Calculated properties

DFT-PBEsol gives WTiC2 (Pmm2) an electronic DOS in a window of about ±0.4 eV centered on the Fermi energy of 0.765 states/eV per atom.
r²SCAN+SOC predicts that Ce substituting for Nb in beta-Nb2C (P-31m) (1 in 18) has an electronic DOS in a window of about ±0.4 eV centered on the Fermi energy of 0.576 states/eV per atom.
HSE12 gives Ni substituting for Al (Ni_Al) (site 2 of 7) in Hf5Al11 (P4mm) (1-in-22 replacement) an electronic DOS in a window of about ±0.4 eV centered on the Fermi energy of 0.274 states/eV per atom.
DFT-PBEsol gives a neutral Ni vacancy in LuNi4Cd (F-43m) (24-atom cell) an electronic DOS in a window of about ±0.4 eV centered on the Fermi energy of 0.916 states/eV per atom.
hybrid DFT (HSE06) predicts that a neutral Zr vacancy (next to 5 N and 2 O) in Zr5N5O2 (C2/m) (36-atom cell) has an electronic DOS in a window of about ±0.4 eV centered on the Fermi energy of 0.101 states/eV per atom.
r²SCAN+D3(BJ) gives InBi4Te7 (P-3m1) an electronic DOS in a window of about ±0.4 eV centered on the Fermi energy of 0.207 states/eV per atom.
GFN1-xTB (tight binding) predicts that Zr substituting for Ti (site 2 of 2) in Ti3NiS6 (P-31c) (1 in 12) has an electronic DOS in a window of about ±0.4 eV centered on the Fermi energy of 1.942 states/eV per atom.
DFT (LDA) predicts that tetragonal YSi2 has an electronic DOS in a window of about ±0.4 eV centered on the Fermi energy of 0.415 states/eV per atom.
hybrid DFT (HSE06) gives La2AgIr3Ge4 (C222) an electronic DOS in a window of about ±0.4 eV centered on the Fermi energy of 0.447 states/eV per atom.
DFT-PBEsol gives Ni6AuIn3Sn2 (Pmm2) an electronic DOS in a window of about ±0.4 eV centered on the Fermi energy of 0.628 states/eV per atom.
DFT (r2SCAN) predicts that LaIrO4 (P21/c) has an electronic DOS in a window of about ±0.4 eV centered on the Fermi energy of 0.637 states/eV per atom.
DFT (r2SCAN) predicts that a neutral Sn vacancy defect (Vac_Sn) (5-fold site) in Sr2Pd4Sn3As (P-4m2) (30 atoms/cell) has an electronic DOS in a window of about ±0.4 eV centered on the Fermi energy of 0.432 states/eV per atom.
DFT (r2SCAN) predicts that Sr substituting for W in D019 WCo3 (P63/mmc) (1 in 6) has an electronic DOS in a window of about ±0.4 eV centered on the Fermi energy of 0.762 states/eV per atom, a spin polarization near the Fermi level of -37.30 %, a total spin magnetic moment of the cell of 9.369 Bohr magnetons and a largest on-site spin moment of 0.773 Bohr magnetons.
hybrid DFT (HSE06) predicts that S substituting for Te (S_Te) (6-fold site) in Nb3Te4 (P63/m) (1-in-16 replacement) has an electronic DOS in a window of about ±0.4 eV centered on the Fermi energy of 0.282 states/eV per atom.
vdW-DF3-opt1 predicts that Ga substituting for Au in TiAu4 (C2/m) (1 in 24) has an electronic DOS in a window of about ±0.4 eV centered on the Fermi energy of 0.762 states/eV per atom.
DFT-PBEsol gives Cu substituting for Ir (Cu_Ir) in Ti6IrPd (Pm-3) (1-in-4 replacement) an electronic DOS in a window of about ±0.4 eV centered on the Fermi energy of 1.317 states/eV per atom.
optB86b-vdW gives a neutral H interstitial (H_i) in MgPd2Ga (P4/mmm) (32 atoms/cell) an electronic DOS in a window of about ±0.4 eV centered on the Fermi energy of 0.345 states/eV per atom.
DFT-PBEsol predicts that CaTaNi6 (P4/mmm) has an electronic DOS in a window of about ±0.4 eV centered on the Fermi energy of 0.878 states/eV per atom.
r²SCAN+SOC gives Zn substituting for Mo (Zn_Mo) in MoAl5 (R-3c) (12.5% Zn doping) an electronic DOS in a window of about ±0.4 eV centered on the Fermi energy of 0.302 states/eV per atom.
r²SCAN+rVV10 predicts that V substituting for Mo (6-fold site) in tetragonal Mo5Si3 (I4/mcm) (10% V) has an electronic DOS in a window of about ±0.4 eV centered on the Fermi energy of 0.570 states/eV per atom.
hybrid DFT (HSE06) gives a neutral C interstitial (C_i) in Pd5AuIn6 (P2/m) (24 atoms/cell) an electronic DOS in a window of about ±0.4 eV centered on the Fermi energy of 0.218 states/eV per atom.
hybrid DFT (HSE06) predicts that Mo substituting for Ta (Mo_Ta) (site 2 of 2) in TaIr (Pmma) (1-in-12 replacement) has an electronic DOS in a window of about ±0.4 eV centered on the Fermi energy of 0.548 states/eV per atom.
DFT-PBEsol gives Ti2PdSiGe (Pmc21) an electronic DOS in a window of about ±0.4 eV centered on the Fermi energy of 0.626 states/eV per atom, a G_Hill of 92.66 GPa, an isotropic Young's modulus in the Voigt–Reuss–Hill (VRH) scheme of 233.2 GPa, an ω_max(Γ) of the simulation cell of 411.1 cm^-1, a formation energy referenced to the P4/mbm phases of Ti2PdSi2 and Ti2PdGe2 of 1.816 meV per atom and a ν (Hill average) of 0.258.
DFT (r2SCAN) predicts that Mn substituting for Co (Mn_Co) in U2Co2Al (P4/mbm) (1-in-12 replacement) has an electronic DOS in a window of about ±0.4 eV centered on the Fermi energy of 1.667 states/eV per atom.
vdW-DF-C09 gives Ta3Ir5 (Cmmm) an electronic DOS in a window of about ±0.4 eV centered on the Fermi energy of 0.682 states/eV per atom.
hybrid DFT (HSE06) gives a neutral B vacancy defect (Vac_B) (site 1 of 3) in CrB2 (P63/mmc) (48 atoms/cell) an electronic DOS in a window of about ±0.4 eV centered on the Fermi energy of 0.286 states/eV per atom.
DFT-PBEsol predicts that In substituting for Si in Ag2FeSiS4 (Pc) (1 in 4) has an electronic DOS in a window of about ±0.4 eV centered on the Fermi energy of 0.342 states/eV per atom, a spin polarization near the Fermi level of -72.73 %, a total spin magnetic moment of the cell of 17 Bohr magnetons and a largest on-site spin moment of 3.172 Bohr magnetons.
DFT (r2SCAN) predicts that a neutral Ta vacancy defect (Vac_Ta) in Hf3Ta2Ge3 (P63/mcm) (32 atoms/cell) has an electronic DOS in a window of about ±0.4 eV centered on the Fermi energy of 0.474 states/eV per atom.
DFT (r2SCAN) gives W substituting for Mo (W_Mo) in MoMn2Ga (P4/mmm) (12.5% W doping) (remark: doubtful) an electronic DOS in a window of about ±0.4 eV centered on the Fermi energy of 0.736 states/eV per atom, a spin polarization near the Fermi level of 40.40 %, a total spin magnetic moment of the cell of 39.32 Bohr magnetons and a largest on-site spin moment of 2.931 Bohr magnetons.
DFT-PBEsol predicts that FePt3 (P4/mmm) has an electronic DOS in a window of about ±0.4 eV centered on the Fermi energy of 0.926 states/eV per atom and a largest on-site spin moment of 3.302 Bohr magnetons. Measurements on FePt3 (phase not stated) find an ordered moment of 3.3 μB (for Fe).
TASK predicts that orthorhombic Cr2B has an electronic DOS in a window of about ±0.4 eV centered on the Fermi energy of 0.729 states/eV per atom.
optPBE-vdW predicts that Sr2NiCuSb2 (P-6m2) (remark: doubtful) has an electronic DOS in a window of about ±0.4 eV centered on the Fermi energy of 0.436 states/eV per atom.